DFT results

Calculations on Ba2BeAs2 (Ibam) with r²SCAN+rVV10 yield an energy offset between the first and second valence bands of 0.03 eV. With r²SCAN+rVV10, we obtain for TlBaPaS4 (I4mm, #107) an energy offset between the first and second valence bands of 0.29 eV. Calculations on SrSbO2I (Cmcm, #63) with r2SCAN yield an energy offset between the first and second valence bands of 0.88 eV. With r²SCAN+rVV10, we obtain for C16H28N10O10Zn (P-1) an energy offset between the first and second valence bands of 0.42 eV. Calculations on Nd4GaSbS9 (Aea2, #41) with r2SCAN yield an energy offset between the first and second valence bands of 0.00 eV. Calculations on Rb2In2Sb2O (C2/m, #12) with r²SCAN+rVV10 yield an energy offset between the first and second valence bands of 0.04 eV. Calculations on NaRaSc(BO3)2 (R-3, #148) with r2SCAN yield an energy offset between the first and second valence bands of 0.20 eV. Calculations on Na2YMoO4(PO4) (Ibca) with r2SCAN yield an energy offset between the first and second valence bands of 0.00 eV. Calculations on orthorhombic Ca3AsN with r2SCAN yield an energy offset between the first and second valence bands of 0.00 eV. With r²SCAN+rVV10, we obtain for Na4ErY3Se8 (R-3m, #166) an energy offset between the first and second valence bands of 0.00 eV. Calculations on Ba(ClO4)2 (Fddd) with r2SCAN yield an energy offset between the first and second valence bands of 0.00 eV. With r2SCAN, we obtain for NaLi8NSe3 (Pm-3m) an energy offset between the first and second valence bands of 0.00 eV. With r²SCAN+rVV10, we obtain for TeSe2 (P2_1, #4) an energy offset between the first and second valence bands of 0.00 eV. With r²SCAN+rVV10, we obtain for Tl4ICl3 (Cmmm) an energy offset between the first and second valence bands of 0.11 eV. With r²SCAN+rVV10, we obtain for Ca2AsI (R-3m, #166) an energy offset between the first and second valence bands of 0.00 eV. With r²SCAN+rVV10, we obtain for Hg3PI3 (Pm, #6) an energy offset between the first and second valence bands of 0.01 eV. Calculations on MgSnAsP (I2_12_12_1, #24) with r²SCAN+rVV10 yield an energy offset between the first and second valence bands of 0.01 eV. With r2SCAN, we obtain for Ra2PoO4 (I4/mmm, #139) an energy offset between the first and second valence bands of 2.36 eV. With r2SCAN, we obtain for In5GaF8 (I-4) an energy offset between the first and second valence bands of 0.00 eV. Calculations on HgCd3Te4 (P-4m2, #115) with r²SCAN+rVV10 yield an energy offset between the first and second valence bands of 0.00 eV. Calculations on Li3PaSe4 (P2/c, #13) with r2SCAN yield an energy offset between the first and second valence bands of 0.00 eV. Calculations on SmHoBr3 (C2/m, #12) with r²SCAN+rVV10 yield an energy offset between the first and second valence bands of 0.14 eV. Calculations on CsAgBeCl4 (P21/m) with r²SCAN+rVV10 yield an energy offset between the first and second valence bands of 0.00 eV. Calculations on RbAuH4 (C2/c, #15) with r2SCAN yield an energy offset between the first and second valence bands of 0.14 eV. Calculations on BaCd(SeO4)2 (R-3, #148) with r2SCAN yield an energy offset between the first and second valence bands of 0.00 eV. With r²SCAN+rVV10, we obtain for C16H14N4S2 (Pc, #7) an energy offset between the first and second valence bands of 0.00 eV. With r2SCAN, we obtain for Na2LuWO4(PO4) (Ibca, #73) an energy offset between the first and second valence bands of 0.00 eV. With r²SCAN+rVV10, we obtain for Fr3Cd2Cl7 (I4/mmm, #139) an energy offset between the first and second valence bands of 0.00 eV. Calculations on C10H12Br6N4O (Fdd2, #43) with r²SCAN+rVV10 yield an energy offset between the first and second valence bands of 0.00 eV. Calculations on Na3Li2SbO5 (C2/m, #12) with r2SCAN yield an energy offset between the first and second valence bands of 0.00 eV. Calculations on Rb3Dy2HoO6 (C2/m, #12) with r2SCAN yield an energy offset between the first and second valence bands of 0.00 eV. With r²SCAN+rVV10, we obtain for RbSbSiS4 (P2_1/m, #11) an energy offset between the first and second valence bands of 0.20 eV.